First-principles data

Crystal; Space group; System; Functional; Lowest optical phonon frequency at Γ (imaginary shown as negative) [1/cm]
Zn2CaO3; P3m1; at 3 GPa; DFT (PBEsol); 45.24